DFT results

At the r²SCAN+rVV10 level, the etch step (*Ge)(*GeH)Ge(OH)2 + H2O(g) + H2O(g) → (*GeH)Ge(OH)3 + *GeH + H2O(g) (H2O breaking the Ge-Ge back bond, with a second H2O as the proton's relay; once the site has reacted with 1 H2O) on (110) surface of germanium with every outermost atom terminated by a single hydrogen atom (1.36 nm² supercell) shows a ZPE correction to Ea (adsorbed state → TS) of -0.19 eV, a transition-state ZPVE relative to that of the separated reactants of 0.01 eV, a ZPE correction to the coadsorption energy of both molecules before reaction of 0.20 eV and a zero-point correction ΔE_ZPE to the energy of reaction from isolated reactants to isolated products of -0.03 eV.
At the PBEsol on r²SCAN geometries level, Co migration by the vacancy mechanism in ScAl (Pm-3m) (on Sc's site, paired with a vacancy of Sc) (remark: not checked against measurements; the whole cell distorts, so it may depend on the cell's size; activation energies built on it missed their lab check) shows a migration barrier in all three dimensions of 1.48 eV and a highest transition-state energy among the impurity hops, referenced to the ground-state impurity–vacancy complex of 1.52 eV.
At the r²SCAN+rVV10 level, the reaction BCl* → B* + Cl* (decomposition of an adsorbed fragment; the group's Cl moves to a surface Ge atom that is two bonds from its site) bridging the two atoms of one dimer (Ge and Ge) on otherwise clean Si(001)-2×1, with its top layer of Ge (2.36 nm² cell) (remark: this method missed its lab check on barriers; a state with two lone dangling bonds may have a lower, spin-polarized form; the reference surface isn't in its lowest form) shows an Ea of 1.42 eV and an Ea (reverse) of 0.49 eV.
According to r2SCAN meta-GGA, P-for-Si substitutional defect at the coincidence heterointerface between C54 TiSi2(001) and Ti-terminated TiN(111) (one solute atom per 1.38 nm², matched at 7:19 surface cells, rotated by 4.2°, TiN strained by -3.1% and -3.6%, with a the shortest axis and c the longest) (remark: this method missed its lab check; an idealized interface, with no sites tried inside the TiN; may not be fully relaxed; the host has moments that may be an artifact; the interface was relaxed in a higher electronic state; the conductor would break within itself first) has a free-surface minus interface segregation energy per solute atom (Rice-Wang, negative = embrittling), with the solute on the TiN fracture surface of -0.52 eV and a change in Griffith work of interfacial separation due to the solute, per unit area, solute on the TiN free surface after cleavage of -0.06 J/m2.
At the r²SCAN+rVV10 level, the band of the antisymmetric deformation of CH3 bonded to Si (6 modes per cell) at the reacting site after the step SiMe3Cl → SiMe3* + Cl* on bare monoclinic HfO2 (-111) slab (1.3 nm² supercell) (remark: such values missed their lab check in r2SCAN+rVV10; the product may have lower forms) shows a harmonic frequency ω of the band's lowest-frequency mode of 1432 cm⁻¹ and a highest harmonic normal-mode frequency within the band of 1463 cm⁻¹.
At the transition-state theory on r²SCAN+rVV10 level, one adsorbed Na atom on an W(100) substrate (remark: this method missed its lab check on barriers; the slab's magnetism may be an artefact; only a scale, as the barrier is under 3 kT) shows a jump rate per path along the easiest diffusion direction at 250 °C of 1.2e+11 s⁻¹ and a jump rate per path along the easiest diffusion direction at 400 °C of 2.2e+11 s⁻¹.
At the optB88-vdW//rev-vdW-DF2 level, the surface reaction CH3OH_ads → CH2OH_ads + H_ads on Mo(110) with 4.5 × 10¹⁴ cm⁻² of preadsorbed N(CH3)2 (1.12 nm² surface supercell) (remark: the same calculation in rev-vdW-DF2 missed its lab check on clean surfaces' barriers; the layer rearranges into a higher form than its reference, and a lower one may exist) shows a transition-state energy relative to the adsorbed reactant of 0.73 eV, an Ea,rev (from separately adsorbed products) of 1.08 eV and a transition-state energy relative to the gas-phase reactant of 0.35 eV.
At the r²SCAN+rVV10 level, one Sr atom on suspended single-layer h-BN with a 21.8° tilt GB made of 5-7 rings, N-N bonded (where the adatom comes to rest after approaching the upper face) (remark: this method missed its lab check) shows a z − z_mid, with z_mid the mid-plane of the sheet of 2.09 Å.
At the r2SCAN meta-GGA level, an In atom (bonded to 5 O; 3.71 Å from the defect) at an O vacancy holding one H (charge -1; as H on metal; the missing O was bonded to 2 In and 2 Zn; nearest metals In at 1.6 Å, In at 2.0 Å, Zn at 2.1 Å, Zn at 3.2 Å and Zn at 3.5 Å) in a-In–Ga–Zn–O with cation ratio In:Ga:Zn = 5:1:3 (remark: not checked against measurements; a learned potential made the glass; metals trap two of the electrons, and in HSE06 such forms are almost never as stable as charge +1; without the cell's charged background, about 0.2 eV higher per unit of positive charge; with the core hole its sign may differ) shows an initial-state chemical shift of the In 1s binding energy from its mean in the defect-free film of 0.25 eV and an initial-state chemical shift of the In 1s XPS binding energy from the same atom's defect-free value of 0.19 eV.
According to r²SCAN+rVV10, an anatase TiO2 supercell of 12 formula units containing 4 Sb substituted for Ti and 1 Ti vacancy (lowest-energy configuration found, zero stress, space group P1) (remark: not checked against measurements) has an ECoN(Sb) of 5.9, a largest antimony shift from the ideal position of 0.10 Å and a largest oxygen shift from the ideal position of 0.30 Å.
According to optB86b-vdW on r²SCAN geometries, interstitial Cd (Cd_{i}) in TiAlN2 (I41/amd, no. 141) (atomically ordered alloy) (remark: not checked against measurements; a lower, disordered structure isn't counted; it pushes an atom of Ti off its site) has an E_sol(Cd) vs. bulk Cd of 12.02 eV.
According to HSE06 on r²SCAN geometries, an O atom (bonded to 2 In and 3 Zn at 1.97 to 2.61 Å) in a-InZnO (In:Zn = 5:1) (defect-free quenched configuration #5) (remark: such values missed their lab check; a learned potential made the glass) has a ¹⁷O NMR quadrupolar coupling parameter C_Q of 1.31 MHz.
According to HSE06 hybrid DFT, Si replacing Ga next to N replacing P (Si_{Ga}–N_{P}) in zincblende gallium phosphide (charge 0, spin 1/2, about Cs symmetry, nucleus: Ga with 1 N at 2.12 Å and 3 P at 2.39 to 2.41 Å, 3.29 Å from the atom with the most spin) (remark: probably depends on the cell's size; rough, as it's sensitive to the k-mesh; the isotropic part lacks core polarization) has a ⁶⁹Ga A-tensor eigenvalue of least magnitude of 210 MHz, an intermediate-magnitude principal value of the ⁶⁹Ga hyperfine tensor of 211 MHz and a gallium-69 hyperfine parameter along the principal axis of strongest coupling of 236 MHz.
At the PBEsol on HSE06 geometries level, Sr on La's site next to a vacancy of O in hexagonal La2O3 (P-3m1) (charge 0, spin 1/2, on the O site with 6 La at a mean 2.73 Å, about Cs symmetry, nucleus: La with 6 O at 2.30 to 2.76 Å, 3.93 Å from the atom with the most spin, mean of 2 alike) shows a local spin population from Voronoi analysis of 0.129 electrons.
According to r2SCAN meta-GGA, As replacing Te next to As replacing Te (As_{Te}–As_{Te}) in zincblende cadmium telluride (F-43m, no. 216) (in the q = +2 charge state) (remark: such values missed their lab check, which had only other elements) has a Te 3d binding energy shift relative to defect-free bulk in the initial-state approximation (single atom 4.2 Å from the defect centre) of 0.15 eV, a Te 3d binding energy shift relative to defect-free bulk in the initial-state approximation (single atom 4.4 Å from the defect centre) of 0.52 eV, a Cd 3d binding energy shift relative to defect-free bulk in the initial-state approximation (single atom 4.8 Å from the defect centre) of 0.32 eV, a Te 3d binding energy shift relative to defect-free bulk in the initial-state approximation (single atom 5.1 Å from the defect centre) of 0.46 eV, a Te 3d binding energy shift relative to defect-free bulk in the initial-state approximation (single atom 5.3 Å from the defect centre) of 0.52 eV and a Cd 3d binding energy shift relative to defect-free bulk in the initial-state approximation (single atom 5.7 Å from the defect centre) of 0.79 eV.
According to rev-vdW-DF2, the band of the antisymmetric Si-N stretch of N bonded to Hf and two Si (one mode per cell) at the reacting site after the step N-HfCl(NH2)2* + NH3 → N-Hf(NH2)3* + HCl (earlier: HfCl4 binds at N-H and loses Cl as HCl, then NH3 replaces the grafted group's Cl with NH2, releasing HCl (twice)) on (0001) face of beta-Si3N4 carrying 6.0 NH2 sites and 6.0 NH sites per nm² (1.5 nm² supercell) (remark: the product may have lower forms) has a bond length averaged over the stretching bonds of 1.706 Å.
According to harmonic transition-state theory on optB88-vdW//rev-vdW-DF2, the reaction Ti(CH3CH(CH3)O)4* + H* → Ti(CH3CH(CH3)O)3* + CH3CH(CH3)OH* on Si/Ti-terminated Ti5Si3(0001) (remark: the same calculation in rev-vdW-DF2 missed its lab check on barriers; the program warned about an electronic state; the saddle is only one stage's, and another may be higher; a much lower path may exist; DFT didn't follow the whole path) has a log10 k_fwd (s⁻¹ per site, unit coverages) at 200 °C of -16.0, a log10 k_fwd (s⁻¹ per site, unit coverages) at 300 °C of -10.9, a log10 k_fwd (s⁻¹ per site, unit coverages) at 400 °C of -7.3 and a log10 of the reverse rate constant in s⁻¹ at 300 °C, per site at unit coverages of 0.7.
At the PBEsol ΔSCF on r²SCAN+rVV10 geometries level, a surface Ti atom (bonded to 5 O, and to F of the adsorbate; 1.3 Å below the adsorbate-free surface's top heavy atom; one of 2 alike) beside reacted F2 (split into 2 × F (on Ti)) on hydroxylated anatase TiO2(001), with 4.7 terminal OH per nm² (coverage 0.78 per nm²) (remark: its lab check passed, but had no case like this; the real surface's full reconstruction is left out; its calibration, in a metal, may not carry over; other products may be lower; less sure for a transition metal in a compound) shows a Ti 2p3/2 core-level binding energy (CLBE, from the surface's pre-adsorption vacuum level, aligned to one measured peak) of 463.05 eV.
According to r2SCAN meta-GGA, O-deficient site (V_O) with added N close to the a-HfO2/a-InGa3Zn2O8 interface (z = 0.7 Å into amorphous InGa3Zn2O8, with z = 0 at interface 1) (remark: one site in one model; a nearby site is lower; a lower state of another sort isn't counted; a lower structure may be missing; includes a wider rearrangement of the stack; an unsure charge correction; not checked against measurements) has a N binding energy with EF at the valence band edge of a-InGa3Zn2O8 (free-atom reference, positive = bound) of 6.56 eV and an energy required to remove the N atom to a free atom, with the Fermi level at midgap of amorphous InGa3Zn2O8 of 3.99 eV.
According to r2SCAN meta-GGA, an In atom (bonded to 5 O at 2.05 to 2.23 Å) in a-In–Ga–Zn–O with cation ratio In:Ga:Zn = 4:1:1 (defect-free quenched configuration #7) (remark: such values missed their lab check, which had only other elements; a learned potential made the glass) has a ¹¹⁵In C_Q of 298 MHz and an EFG asymmetry parameter η of 0.22.
At the dielectric-dependent range-separated hybrid r²SCAN level, CH on Se's site in free-standing monolayer 1T-HfSe2 (remark: depends on the cell's size; such values missed their lab check) shows a (+1/0) defect level above the top of the valence band of 0.29 eV, a donor ionization energy (+1/0) of 1.76 eV and a (+1/0) charge transition level relative to the vacuum level of -6.20 eV.
According to r2SCAN meta-GGA, interstitial Cu next to Ca replacing Al (Cu_{i}–Ca_{Al}) in sapphire (alumina) (most stable geometry for each charge state) (remark: the supercell may bias an open shell's anisotropy; not checked against measurements) has a P_min (q = +2, EF at VBM), lowest principal value of the elastic dipole tensor Pij (P > 0 for expansion) of 30.5 eV, an elastic dipole P_mid (intermediate eigenvalue, positive for outward expansion of the crystal), charge +2, EF = VBM of 32.4 eV and a largest principal elastic dipole component, q = +2, Fermi level referenced to and set at the VBM (positive sign for lattice dilation) of 56.5 eV.
According to HSE06 on r²SCAN geometries, an O atom (bonded to 3 In and 1 Ga at 2.00 to 2.32 Å) in amorphous In-Ga-Zn oxide (In:Ga:Zn = 3:1:1) (defect-free, quenched sample 6) (remark: such values missed their lab check; a learned potential made the glass) has a ¹⁷O NMR quadrupolar coupling parameter C_Q of 2.46 MHz.
At the HSE06 hybrid DFT level, W replacing Hf next to Si replacing Hf (W_{Hf}–Si_{Hf}) in ordered Hf0.5Zr0.5O2 (Pc, no. 7) (ordered alloy, lowest-energy configuration for each charge state) (remark: the supercell may bias an open shell's anisotropy; not checked against measurements) shows a change in defect formation energy at -1.5% volumetric strain under hydrostatic deformation, charge state 0 of -22 meV, a change in defect formation energy at +1.5% volumetric strain under hydrostatic deformation, charge state 0 of -4 meV, a formation energy relative to the unstrained crystal at -1% strain under [100] uniaxial stress, defect charge 0 of 57 meV and a formation energy relative to the unstrained crystal at +1% strain under [100] uniaxial stress, defect charge 0 of -79 meV.